At the HSE06 level, C on Al's site in wurtzite AlN in P63mc (charge +2, spin 1/2, about Cs symmetry, nucleus: Al with 4 N at 1.87 to 1.90 Å, 1.9 Å from the atom with the most spin) (remark: the isotropic part lacks core polarization) shows an isotropic ²⁷Al hyperfine coupling a of -24.9 MHz and an axial ²⁷Al hyperfine coupling b (A∥ = a + 2b) of 1.43 MHz.

At the r²SCAN on HSE06 geometries level, a hydrogen–magnesium defect pair ($\mathrm{H_{i}}$–$\mathrm{Mg_{Al}}$) in alpha-aluminum oxide (charge +1, spin 1/2, about C1 symmetry, nucleus: Al with 6 O at 1.83 to 1.99 Å, 1.88 Å from the atom with the most spin) (remark: this charge is never the stable one; the isotropic part lacks core polarization) shows an isotropic ²⁷Al hyperfine coupling a of -22.0 MHz and an axial ²⁷Al hyperfine coupling b (A∥ = a + 2b) of 0.81 MHz.